At the hybrid DFT (HSE06) level, the H–H complex (H$_{\mathrm{i}}$–H$_{\mathrm{i}}$) in hexagonal La$_{2}$O$_{3}$ [#164] (lowest-energy configuration for each charge state) (remark: the pair may not be bound; not checked against measurements) shows a lowest eigenvalue of the elastic dipole tensor in charge state -2, with the Fermi level at the VBM (positive for lattice expansion) of 2.5 eV, an intermediate principal component of the defect elastic dipole in charge state -2, Fermi energy at the valence-band maximum, positive for a defect that expands the host of 10.4 eV and a most positive principal value of the elastic dipole tensor for charge state -2, Fermi level pinned at the VBM (positive for an expansive defect) of 11.9 eV.
At the RPBE//r2SCAN+rVV10 level, the etch step *NbO + *F → NbOF(g) (the Nb is an adatom, and takes F from the terrace) on Nb(110) at a terrace loading of 7.3 F/nm² (A = 1.23 nm² per surface cell) (remark: not checked against measurements; its electronic state is in doubt) shows a reaction barrier of 0.29 eV.